Simulation summary

A Ga atom (bonded to 5 O; 3.89 Å from the defect) at an O vacancy holding two H (charge 0; as two H on metals; the missing O was bonded to 1 In, 1 Ga and 1 Zn; nearest metals Zn at 2.6 Å, In at 2.6 Å, Ga at 2.7 Å, Zn at 2.9 Å and Zn at 3.2 Å) in InGaZnO4 (amorphous, low density, 5.53 g/cm³) was studied in DFT-r2SCAN (remark: not checked against measurements; a learned potential made the glass; with the core hole its sign may differ), where its initial-state ΔBE(Ga 1s) vs. the Ga mean in the defect-free film equals -0.57 eV and its initial-state gallium 1s core-electron binding energy minus that of the same atom without the defect equals -0.41 eV.